Simulation summary

Q: What does vdW-DF-C09 give for H12CuPbN2O6 (space group P-1) (remark: doubtful: it includes the strain energy of another functional's geometry)?
A: The formation enthalpy is -0.83 eV atom⁻¹.

Q: What does PBEsol+D3(BJ) give for ZnSnO2 (space group P4/nmm) (remark: doubtful: it includes the strain energy of another functional's geometry)?
A: The formation enthalpy is -1.27 eV atom⁻¹.

Q: What does PBE give for LaOs3Sn2 (space group P6/mmm)?
A: The formation enthalpy is 0.19 eV atom⁻¹.

Task: estimate the r²SCAN result for Rb2LiBiCl6 (space group P4/mmm) (remark: doubtful: it includes the strain energy of another functional's geometry).
Answer: formation enthalpy -1.73 eV atom⁻¹